First-principles data

At the LDA level, manganese at a Σ5 (001) twist grain boundary in face-centered cubic iridium (substituted for Ir, areal solute concentration 2.71 atoms/nm²) shows a manganese solute magnetic moment of 3.17 μB.
According to PBEsol, the Mn_Ni substitutional defect at the (011) twin boundary of MnP-type NiSi (with 1.51 solute atoms per square nanometre) (remark: the functionals differ on the solute's moment) has a manganese solute magnetic moment of 0.45 μB.
According to PBEsol, the fcc Rh Σ3(112)[1-10] symmetric tilt GB with Mn solute (substituted for Rh, areal solute concentration 2.83 atoms/nm²) (remark: the solute's site lies off the boundary plane) has a manganese solute magnetic moment of 2.97 μB.